Calculations on a shorted capacitor of polar (Pca21) Hf0.5Zr0.5O2 (111) between Rh(111) electrodes (6 cation planes thick, ordered alloy, fcc Rh strained to fit the film, abrupt single-domain model, polarization counted from cubic fluorite, with 1/2 H added for each outermost cation at its top interface, polarized toward the top interface, at the interface that the polarization points away from) with r2SCAN+rVV10 (remark: not checked against measurements) yield a number of contacts from film O to electrode Rh, normalized by interface area of 11.0 per nm², a length of the shortest contact between oxygen in the film and rhodium in the electrode of 1.97 angstrom, an average length of interfacial contacts between O atoms of the film and Rh atoms of the electrode of 2.18 angstrom, a number of contacts from film Zr to electrode Rh, normalized by interface area of 17.7 per nm², a length of the shortest contact between zirconium in the film and rhodium in the electrode of 2.91 angstrom and an average length of interfacial contacts between Zr atoms of the film and Rh atoms of the electrode of 3.45 angstrom.
Calculations on the O self-interstitial paired with a Si dopant on an Al site in α-aluminium oxide (charge -1, C1 symmetry, local vibrational mode: the highest of 2) with PBEsol at r2SCAN's lattice (remark: its lab check passed, but had no case like this) yield an ω$_{harm}$ (80-site cell, 1 k-point) of 965 1/cm.